DFT results

fluorine-on-oxygen substitutional defect in Ga₂O₃ (amorphous), O site, first coordination shell in the undefected structure: 3 Ga at 1.83, 1.91, 1.92 Å
functional: HISS
remark: a learned potential made the glass; not checked against measurements; one site in one model
reaction energy for filling the oxygen vacancy with ½F₂ (charge state 0 → +1, Fermi level at the CBM, negative if favorable): -3.22 eV
reaction energy for filling the oxygen vacancy with ½F₂ (charge state +2 → +1, Fermi level at the CBM, negative if favorable): -5.50 eV

Co substituting for Si at the Σ3 (112)[1-10] symmetric tilt grain boundary in fluorite CoSi2, with 0.96 solute atoms per square nanometre
functional: r2SCAN meta-GGA
remark: the functionals differ on the solute's moment
μ(Co solute): 1.50 μ_B

amorphous SiO2 with 4.1 OH per nm², reaction Mo(CO)6 → Mo(CO)5* + CO at a full inhibitor layer of acetic acid (bound by AcOH + OH* → C2H3O2* + H2O; 3.4 per nm²), 1.45 nm² cell, gas at 10 Pa
functional: transition-state theory on ωB97M-V//r²SCAN+rVV10
remark: not checked against measurements; one patch of a glass that a learned potential made; the slab has a lower form; with estimated vibrations
log10 of net reaction events per site per second at 150 °C, disregarding competing reactions: -7.7
log10 of net reaction events per site per second at 250 °C, disregarding competing reactions: -6.3
log10 of net reaction events per site per second at 350 °C, disregarding competing reactions: -5.3

gaseous TaCl5(NCMe), name: (acetonitrile)pentachlorotantalum
functional: ωB97M-V without VV10//ωB97X-D3(BJ)
remark: not checked against measurements
isotropic static electronic polarizability: 22.3 Å3

gas-phase dissociative ionization e⁻ + AcOEt → CH3C(O)OCH2 + CH3⁺ + 2 e⁻, parent molecule: ethyl acetate
functional: ωB97M-V//ωB97X-D3(BJ)
remark: a structure keeps a stray imaginary mode
thermodynamic threshold (T = 0 K): 13.53 eV

YMg₄Cu in Cmmm, r²SCAN meta-GGA geometry, axes labelled b, a, c from longest to shortest
functional: PBEsol + Boltzmann transport with a constant mean free path
remark: the same calculation in r2SCAN missed its lab check; a component's sign depends on the scattering that is assumed; so anisotropic that a polycrystal's value can lie far from the mean
ordinary Hall coefficient R_0 at 295 K in a weak field parallel to a (negative for electron-like carriers): -0.600 ×10⁻¹⁰ m³/C
initial slope dρ_H/dB of the ordinary Hall resistivity for B ∥ b at 295 K (negative if electron-like): 0.481 ×10⁻¹⁰ m³/C
low-field ordinary R_H (295 K, H ∥ c): -5.21 ×10⁻¹⁰ m³/C
direction-averaged ordinary low-field Hall coefficient R_H at 295 K (negative for electrons): -1.78 ×10⁻¹⁰ m³/C

reactant complex of the gas-phase abstraction Ru(CH2CHCHCH2)(PhEt) + CH3 → Ru(cyclo[C(CH2CH2)CHCHCHCHCH])(CH2CHCHCH2) + CH4, doublet; PhEt: ethylbenzene
functional: PW6B95-D3(BJ)//ωB97X-D3(BJ)
remark: not checked against measurements
298 K enthalpy referenced to the isolated reactants: -5.4 kJ mol⁻¹

aqueous cleavage of the P-O bond of PO(OH)2-OPO(OH)2 (a cluster model of phosphosilicate glass) by water (helped by H3PO4), microsolvated by 3 additional H2O, c(etchant) = 1 mol/L, direct path without an adduct
functional: B3LYP-D4/C-PCM
remark: this method missed its lab check
free-energy increase ΔG at 25 °C between the two states identified by ωB97M-V as setting the barrier: 119.8 kJ mol⁻¹

isolated Cu adatom on Ta(110) with 25% Ru in the top layer
functional: transition-state theory on RPBE with r²SCAN+rVV10's prefactor
remark: not checked against measurements; the added element's arrangement is assumed
surface-diffusion hop rate per path, lowest-barrier direction, 25 °C: 720000 s⁻¹
surface-diffusion hop rate per path, lowest-barrier direction, 100 °C: 1.4e+07 s⁻¹
surface-diffusion hop rate per path, lowest-barrier direction, 250 °C: 4.1e+08 s⁻¹
surface-diffusion hop rate per path, lowest-barrier direction, 400 °C: 2.6e+09 s⁻¹

formation of the Cl⁺ fragment ion from gaseous SiHCl₂I⁺ by neutral loss of SiHClI
functional: ωB97M-V//ωB97X-D3(BJ)
remark: not checked against measurements
dissociation energy D_0: 7.96 eV

amorphous 10:1:1 indium-gallium-zinc oxide, O atom (bonded to 4 In at 2.08 to 2.27 Å), undefected host, quenched structure no. 1
functional: LAK on r²SCAN geometries
remark: such values missed their lab check; a learned potential made the glass
C_Q (e²qQ/h) of ¹⁷O: 1.90 MHz

the gas-phase abstraction ScCl3 + H → ScCl2 + HCl
functional: ωB97M-V//ωB97X-D3(BJ)
remark: this method missed its lab check on transition metals' reaction enthalpies
ΔH_rxn at 298 K: 55.3 kJ mol⁻¹
Gibbs free energy change for the reaction at 100 °C and 1 bar: 44.1 kJ mol⁻¹
Gibbs free energy change for the reaction at 200 °C and 1 bar: 41.4 kJ mol⁻¹
Gibbs free energy change for the reaction at 300 °C and 1 bar: 39.0 kJ mol⁻¹
Gibbs free energy change for the reaction at 400 °C and 1 bar: 36.8 kJ mol⁻¹

a-InZnO (In:Zn = 1:1), O atom (bonded to 3 In and 1 Zn; 3.56 Å from the defect) at interstitial H (charge +1; as a hydroxyl; nearest metals Zn at 2.5 Å, Zn at 2.6 Å, Zn at 2.6 Å, Zn at 2.7 Å and Zn at 2.7 Å)
functional: LAK on r²SCAN geometries
remark: such values missed their lab check; a learned potential made the glass; the structure isn't a minimum in HSE06; includes a lasting rearrangement of the glass
C_Q (e²qQ/h) of ¹⁷O: 3.24 MHz

aluminium nitride, substitutional Ga impurity at the Al site next to an interstitial H atom (Ga_Al–Hᵢ), charge -1, atom: Ga with 4 N at 1.94 to 1.96 Å, part of the defect
functional: HSE06 ΔSCF on r²SCAN geometries
remark: such values missed their lab check, which had only other elements
Ga 2p core-level binding energy shift relative to substitutional Ga on the Al site in charge state 0: -0.44 eV

two-atom system of uncharged Ta and Pt in free space, lowest electronic state obtained, classical binary collision, repulsive part of the potential only, energy in the centre-of-mass frame
functional: scalar-relativistic r²SCAN
remark: not checked against measurements
transport cross section at 100 eV: 5.19 Å²
transport cross section at 300 eV: 3.56 Å²
transport cross section at 1000 eV: 2.17 Å²
transport cross section at 3000 eV: 1.29 Å²

two-atom system of uncharged Sc and Ta in free space, lowest unrestricted SCF solution located
functional: scalar-relativistic LDA
remark: unlike r2SCAN's
net unpaired electron count at an internuclear distance of 1.3 Å: 2
net unpaired electron count at an internuclear distance of 1.4 Å: 2
net unpaired electron count at an internuclear distance of 1.5 Å: 2
net unpaired electron count at an internuclear distance of 1.6 Å: 2

the gas-phase dissociation Hf(MeCp)2(OMe) → Hf(MeCp)2 + OCH3
functional: ωB97M-V//ωB97X-D3(BJ)
remark: not checked against measurements; a ground state's spin is unsure
bond dissociation energy at 0 K: 5.12 eV

polar Pca2₁ ZrO₂ containing K on 6.25% of cation sites together with compensating O-site vacancies on 4.69% of O sites, cell and ions relaxed to zero stress, single Zr₃₀K₂O₆₁ SQS cell
functional: DFT (PBEsol)
remark: not checked against measurements; a more distorted form of the stress-free polar phase is lower
arithmetic mean of the Voigt and Reuss bulk moduli: 178 GPa
shear modulus G (VRH): 85 GPa

aqueous conversion of [TiO(C2H4NO2)(OH)2(H2O)]⁻ (distorted octahedral, singlet, ligand bound by 1 amine N and 1 carboxyl O) to [TiO(C2H4NO2)(OH)2]⁻ (square pyramidal, singlet, ligand bound by 1 amine N and 1 carboxyl O), balanced by liquid water; ligand, in any protonation state: glycinate
functional: LC-ωPBE-D3(BJ)/SMD//B3LYP-D4 with no outer waters
remark: not checked against measurements
standard Gibbs energy difference (products − reactants) at 25 °C: -9.7 kJ mol⁻¹

reaction MoOCl4(g) + 5 SiH3N(CH3)2(g) → MoSi2(s) + 5 CH3NCH2(g) + 2 SiCl2(g) + SiO(g) + 10 H2(g)
functional: ωB97M-V with measured sublimation enthalpies and rev-vdW-DF2's formation energy of the solid
remark: this method missed its lab check
Δ_rH(298 K): 5.12 eV

bare Cu(111) slab, reaction [CH3S]* + Ru(EtCp)2 → EtCp* + [CH3S]Ru(EtCp) (Ru(EtCp)2 = bis(ethylcyclopentadienyl)ruthenium) at a full inhibitor layer of methanethiol (bound by MeSH → CH3S* + ½ H2; 6.1 per nm²), less one molecule per cell,, 1.48 nm² supercell, gas pressure 10 Pa
functional: transition-state theory on r²SCAN+rVV10
remark: not checked against measurements; a lower path may exist; from a constrained structure, not a true saddle; the products lie above the transition state; with estimated vibrations
log10 of the prefactor of the reaction from the adsorbed state in s⁻¹ at 250 °C: 13.9
log10 k_fwd (k_fwd in s⁻¹, adsorbed reactant) at 250 °C: -14.1

gas-phase reaction CH3CH2CH2N(CH3)CH3 → CH3N(CH2)CH3 + C2H5
functional: RPBE//PBE0-D3(BJ)
remark: not checked against measurements
enthalpy of reaction at 298 K: 271.7 kJ mol⁻¹

ScNi₂Si₂ in I4/mmm, single-crystalline, specularity parameter p = 0, average over crystal orientations
functional: RPBE + a Boltzmann size-effect model
remark: not checked against measurements; its bulk resistivity comes from a calculation that missed its lab check
resistivity at 295 K for a film thickness of 5 nm: 28.5 μΩ-cm
resistivity at 295 K for a film thickness of 10 nm: 23.3 μΩ-cm
resistivity at 295 K for a film thickness of 20 nm: 20.6 μΩ-cm
resistivity at 295 K for a film thickness of 50 nm: 19.1 μΩ-cm

a shorted capacitor of wurtzite Al0.67Sc0.33N (0001) between Pt(111) electrodes, 8 cation planes thick, ordered alloy with zigzag chains of the rarer cation, fcc Pt strained to fit the film, abrupt single-domain model, with Al in place of all the outermost cations at its top interface, polarized toward the top interface
functional: LDA on r²SCAN+rVV10 geometries
remark: not checked against measurements
out-of-plane electric field in the film (negative when opposite to the polarization): 0.8 MV/cm